Simulation summary

When Cr-substituted polar orthorhombic HfO2 with Cr on 12.5% of cation sites and 3.12% of the O sites vacant to compensate it (fully relaxed, one Hf28Cr4O62 SQS, uniform shift-across (SA) switching path through Pbcm, O passing through the cation planes) is calculated with PBEsol (remark: the same calculation in r2SCAN+rVV10 missed its lab check; includes an atom's hop to another site; real films switch at far lower fields), the Ec (intrinsic, max. path slope, forward) is 22.7 MV/cm and the intrinsic Ec from the steepest slope of the path (backward) is 23.7 MV/cm.

We ran r2SCAN on r2SCAN+rVV10 geometries on reacted SiCl4 (split into Cl2Si (on O) and 2 × Cl (on Ga)) on bare (010) β-Ga2O3 (adsorbate coverage of 0.73 per nm²) (remark: the surface is metastable, as it has a lower form; other products may be lower) and found that its vacuum-level shift upon adsorption (vs. the adsorbate-free surface) is 0.05 eV.

When OH adsorbed on Rh(211) precovered with 1.7 hfac per nm² (1.78 nm² cell, hfac: hexafluoroacetylacetonate) is calculated with rev-vdW-DF2 (remark: this method missed its lab check on clean surfaces; the layer has a lower arrangement that the search missed; the search may have missed a lower arrangement of the layer; the clean surface's cell may differ in width), the weakening of adsorption relative to the clean surface (positive if weaker) is -0.02 eV.

We ran r²SCAN on an O atom (bonded to 2 In and 2 Zn at 1.97 to 2.22 Å) in amorphous In-Zn oxide (In:Zn = 5:1) (defect-free, quenched sample 4) (remark: such values missed their lab check; a learned potential made the glass) and found that its ¹⁷O quadrupolar coupling constant C_Q is 3.10 MHz and its quadrupolar asymmetry is 0.84.

When the Mg_Si-B_Si associate in 4H-SiC [P63mc, no. 186] (4H polytype, charge +1, spin 1, on the quasi-cubic site of Si and the quasi-cubic site of Si, about C1 symmetry, nucleus: Si with 4 C at 1.87 to 1.90 Å, 1.87 Å from the atom with the most spin) is calculated with HSE06, the integrated spin magnetization in the atom's Voronoi volume is 0.008 electrons, the net s-electron spin within the atom's projector augmented-wave sphere is -0.002 electrons, the p-orbital spin population in the atom's PAW sphere is -0.004 electrons and the d-orbital spin population in the atom's PAW sphere is 0.010 electrons.

We ran rev-vdW-DF2 with spin-orbit coupling on an antiparallel bilayer of CdI2-type ZnBr2 on ZrSe2 with AbC BaC stacking (stacking listed bottom to top, anions in uppercase, layers strained to a common in-plane lattice constant) (remark: not checked against measurements) and found that its calculated band gap is 0.21 eV.

We ran harmonic transition-state theory on r2SCAN+rVV10//rev-vdW-DF2 on the surface reaction N2H4(ads) → NH2NH(ads) + H(ads) on Cp-covered Mo(321) (2.4 Cp nm⁻²) (lateral cell area: 1.67 nm²) (remark: the same calculation in rev-vdW-DF2 missed its lab check on clean surfaces' barriers; the layer has a lower arrangement that the search missed) and found that its log10 of the forward rate constant in s⁻¹ at 200 °C is 10.3, its log10 of the forward rate constant in s⁻¹ at 300 °C is 10.8, its log10 of the forward rate constant in s⁻¹ at 400 °C is 11.1 and its log10 of the reverse rate constant in s⁻¹ at 300 °C, per site at unit coverages is 1.1.

We ran r²SCAN on an O atom (bonded to 2 Ga and 1 Zn; 3.09 Å from the defect) at interstitial H (charge -1; as H on metal; nearest metals Ga at 1.6 Å, Zn at 1.8 Å, Ga at 2.8 Å, Ga at 2.9 Å and Ga at 3.0 Å) in amorphous In-Ga-Zn-O (In:Ga:Zn = 1:4:1) (remark: such values missed their lab check; a learned potential made the glass; usually not the lowest form at this charge) and found that its ¹⁷O quadrupolar coupling constant C_Q is 5.66 MHz and its quadrupolar asymmetry is 0.53.

We ran rev-vdW-DF2 on substitutional Ti on one Al site 2.9 Å below the Al-terminated NiAl(100) surface and found that its height h of Ti above the top atoms of the bare surface is -2.82 Å, its Ti displacement from the ideal lattice site is 0.03 Å, its nearest Ti–Ni separation is 2.51 Å, its nearest Ti–Al separation is 2.89 Å, its Bader net atomic charge Q(Ti) is 1.24 e and its largest atomic displacement in the host lattice is 0.07 Å.

We ran r2SCAN molecular dynamics on the recoil ejection of AlCl from the surface of initially bare Al(111), then modified (added Cl: 1.2 per nm²) (kick along the outward normal to the group fragment of 1 Al and 1 Cl as a whole, which has 6 Al-Al bonds to the surface and whose Al lies 2.18 Å below the highest atom, 0.83 nm² cell at 0 K, one trajectory after a recoil of 2.819 eV) and found that its ΔE_pot at 17.19 fs is 0.10 eV, its ΔE_pot at 35.85 fs is 0.45 eV, its ΔE_pot at 57.03 fs is 1.08 eV, its ΔE_pot at 80.34 fs is 1.74 eV, its ΔE_pot at 115.4 fs is 2.17 eV and its ΔE_pot at 162.15 fs is 2.40 eV.

We ran ωB97M-V/C-PCM//B3LYP-D4 on the reaction of the SiGe model cluster Si(GeH3)2(OH)-GeH3 with OH⁻ and N(CH3)4⁺ in water that breaks the Si–Ge bond (3 additional explicit water molecules, 1 M preassociated etchant, associative pathway) (remark: this method missed its lab check; in ωB97M-V/SMD it lies below a neighboring minimum, so is no barrier from that side; the vibrations don't confirm a saddle) and found that its Gibbs free energy of TS2 (Si–Ge bond cleavage) relative to the separated reactants at 25 °C is -10.8 kJ mol⁻¹.

We ran ωB97M-V/SMD//B3LYP-D4 on the first transition state of Si-Ge bond breaking in the aqueous etching of SiGe by HF (modeled with the Si(GeH3)(OH)2-GeH3 cluster) (4 further explicit waters, etchant at 1 mol/L, associative path; at this point: Si-F forms and 3 H transfers) and found that its Wiberg bond index (WBI) for the Si-Ge bond to the departing group is 0.90, its partial charge on the central Si from IAO population analysis is 1.17 e, its IAO charge on the leaving Ge is 0.15 e and its WBI of the forming Si–F bond is 0.30.

When an O atom (bonded to 2 Ga and 1 Zn; 3.83 Å from the defect) at an O vacancy (charge 0; the missing O was bonded to 2 Ga and 1 Zn; nearest metals Zn at 1.6 Å, Ga at 1.7 Å, Ga at 1.7 Å, Ga at 3.2 Å and Ga at 3.7 Å) in amorphous ternary oxide containing gallium and zinc in a mole ratio of 5 to 1 is calculated with r²SCAN (remark: such values missed their lab check; a learned potential made the glass), the ¹⁷O quadrupolar coupling constant C_Q is 5.41 MHz and the quadrupolar asymmetry is 0.39.

When an O atom (bonded to 2 In and 1 Zn; to 3 In and 2 Zn without the defect; 3.47 Å from the defect) at an O vacancy holding one H (charge +1; as H on metal; the missing O was bonded to 3 In and 2 Zn; nearest metals Zn at 1.9 Å, In at 2.1 Å, In at 2.5 Å, In at 2.7 Å and Zn at 2.7 Å) in amorphous ternary oxide containing indium and zinc in a mole ratio of 1 to 2 is calculated with LAK on r2SCAN geometries (remark: such values missed their lab check; a learned potential made the glass), the ¹⁷O quadrupolar coupling constant C_Q is 2.32 MHz.

When Mn-substituted Si (Fd-3m, dopant site fraction 3.12%, dopant density 1.5×10²¹ cm⁻³) (periodic dopants in the neutral charge state, lattice vectors of the r2SCAN-relaxed undoped host, spin-orbit effects omitted) is calculated with TASK on r2SCAN geometries (remark: not checked against measurements; its carriers are neither clearly free nor bound; the valence band edge is ill-defined), the mean energy of the minority-spin Mn d level in the valence band (above the valence band edge) is -0.79 eV, the bottom of the minority-spin Mn d level in the valence band (above the valence band edge) is -1.23 eV, the top of the minority-spin Mn d level in the valence band (above the valence band edge) is -0.320 eV, the filling of the minority-spin Mn d level in the valence band is 100 % and the share on Mn of the minority-spin Mn d level in the valence band is 28 %.

We ran ωB97X-D3(BJ) on the product-side complex on the gas-phase silylation pathway from TaBr5 + Si2Cl6 to Ta(SiCl3)Br4 + SiBrCl3 (calculated as a singlet) and found that its Si-Br internuclear distance for the bond formed in going from reactants to products is 2.18 Å and its Mayer bond order of the Si–Br bond formed in the reaction is 1.22.